First-principles data

compound; symmetry; functional; result
FeNiP; P4/nmm; DFT (LDA); "density of electronic states g(E) within roughly 0.2 eV on either side of the Fermi level 0.896 states/eV per atom; spin polarization around the Fermi energy -68.68 %; maximum local spin moment 1.086 μ_B"
Ag2CaGeS4; I222; hybrid DFT (HSE06); calculated energy gap 1.31 eV